Computed values

Within PBEsol ΔSCF on r²SCAN+rVV10 geometries, a surface F atom (bonded to Al; 0.1 Å below the adsorbate-free surface's top heavy atom; one of 4 alike) beside intact adsorbed Hf(NMe2)4 on AlN(0001), with three F for every four top Al atoms (coverage 1.00 per nm²) (remark: its lab check passed, but had no case like this; the slab has an unscreened polarization field; partly dissociated, with a bond stretched by over 18%; the slab's own field lowers the top's lines by roughly 0.55 eV against the substrate's; a bond of the surface opens) is found to have a F 1s core-level binding energy (CLBE, from the surface's pre-adsorption vacuum level, aligned to one measured peak) of 690.36 eV.